Calculated properties

According to PET-OMAD-S (machine-learned potential), a neutral phosphorus interstitial in Ba3Cu4P4 (No. 164) (33-atom supercell, referenced to the pure elements) has a formation enthalpy of -0.09 eV. According to WC, a substitutional manganese impurity at the nickel site (site 4 of 4) in Ru4IrNi2 (No. 156) (25% Mn substitution) has a density of electronic states g(E) within roughly 0.4 eV on either side of the Fermi level of 1.024 states/eV per atom. According to r2SCAN, F substituting for O (site 7 of 8) in Ca2Ru3O8 (P1) (1 in 16) has a net spin magnetic moment per cell of 7 μ_B and a largest local magnetic moment (spin contribution) of 1.308 μ_B. According to r2SCAN, ScInTe3 (Cmc21) has a calculated band-gap energy of 0.76 eV. According to r2SCAN, Nb12Bi3Sb (No. 202) has a volume per atom of 19.0 Å^3/atom. At the optB88-vdW level, a neutral strontium vacancy defect (11-fold site) in Sr3Sn4Sb (No. 140) (32-atom supercell) shows a density of electronic states g(E) within roughly 0.4 eV on either side of the Fermi level of 0.413 states/eV per atom. At the HSE06 level, a substitutional rhenium impurity at the germanium site in phenacite-type Ge3N4 (1 of 18 replaced) (remark: doubtful: two programs disagree under PBEsol) shows a largest local magnetic moment (spin contribution) of 0.472 μ_B. According to PBEsol, a substitutional iron impurity at the manganese site in PdBi2MnO6 (No. 146) (1 of 4 replaced) (remark: not the ground state; doubtful) has a substitutional energy of 1.28 eV. According to PBEsol, RbNaLiAsCl6 (No. 146) has an electron effective mass of 1.23 m0. According to HSE06, La2Pd2Sn (100) (No. 127) (11.7 Å thick layer) (remark: doubtful: it includes the strain energy of another functional's geometry) has a surface energy σ of 1.13 J/m2. According to r2SCAN, a substitutional manganese impurity at the indium site in wolframite-type InVO4 (1 of 4 replaced) (remark: doubtful: two programs disagree under PBEsol) has a substitutional energy of -0.15 eV. At the PBEsol level, a substitutional cadmium impurity at the gold site in AuCu (No. 221) (1 of 16 replaced) shows a density of electronic states g(E) within roughly 0.4 eV on either side of the Fermi level of 0.283 states/eV per atom. At the HSE06 level, Al (001) (No. 213) (10.4 Å thick layer) shows a density of electronic states g(E) within roughly 0.2 eV on either side of the Fermi level of 0.360 states/eV per atom. At the DD-RSH-CAM level, a neutral tellurium vacancy defect (site 1 of 2) in BeZnTe2 (No. 26) (32-atom supercell) shows a calculated max. energy gap near E_F of 2.486 eV and a calculated energy gap between occupied and unoccupied states of 2.486 eV. At the HSEsol level, Mo4Cr9 (R-3m) shows a volume per atom of 12.4 Å^3/atom. According to HSE06, Ba2LaAg6 (No. 191) has a density of electronic states g(E) within roughly 0.2 eV on either side of the Fermi level of 0.517 states/eV per atom. According to MS-PBEl, Ba2Au3Zn4Al (No. 115) has a density of electronic states g(E) within roughly 0.4 eV on either side of the Fermi level of 0.485 states/eV per atom. At the HSE06 level, Sc6RuIr4 (No. 71) shows a density of electronic states g(E) within roughly 0.4 eV on either side of the Fermi level of 0.361 states/eV per atom and a formation energy referenced to the Immm phases of Sc6Ir5 and Sc6Ru5 of -12.38 meV per atom. At the HSE06 level, a neutral hafnium antisite on the vanadium site in HfTaV2Ge2 (No. 99) (24-atom supercell) shows a density of electronic states g(E) within roughly 0.4 eV on either side of the Fermi level of 0.320 states/eV per atom. According to PBEsol, a neutral S-on-Se antisite in Cu2CdSnS3Se (Cm) (32-atom cell) has a calculated max. energy gap near E_F of 0.320 eV and a calculated energy gap between occupied and unoccupied states of 0.000 eV. At the MACE-MPA-0+D3(BJ) (machine-learned potential) level, a neutral antimony vacancy defect (4-fold site) in Nb4Co5Sb5 (No. 82) (28-atom supercell, referenced to the pure elements) shows a formation enthalpy of 4.53 eV. At the PBEsol+SOC level, YbCrO3 (Pnma) (remark: 4f moments left out) shows a largest local magnetic moment (spin contribution) of 2.730 μ_B and a maximum on-site orbital magnetic moment (absolute value) of 0.028 μ_B. As measured, it has an ordered moment of 2.8 μB (orthorhombic perovskite, for Cr, neutron diffraction). At the PET-MAD-S 1.6 (machine-learned potential) level, a neutral aluminum vacancy defect (next to 6 Al and 6 Cu) in eta2-AlCu (No. 12) (30-atom cell, Al-rich growth conditions) shows a formation enthalpy of 1.28 eV. At the r2SCAN+rVV10 level, a sheet of MnPt2Se6 (C2/m) (1 layer) shows an electron affinity of 4.87 eV.